Formula, Space group, Method, Result, lab value
monoclinic O₃W, "Pc, monoclinic", DFT-HSE06, calculated minimum direct band gap 3.81 eV; ρ 6.77 g/cc; decomposition energy (negative if stable) 17 meV/atom, "O3W (P21/c): smallest direct gap 3.5 eV (direct optical gap, photoelectrochemical); O3W (monoclinic, P21/c): density 7.2 g/cm³"
AlCTi₂ MAX phase, "P6₃/mmc, hexagonal", DFT-r2SCAN, K0 147 GPa, bulk modulus 144 GPa (MAX phase)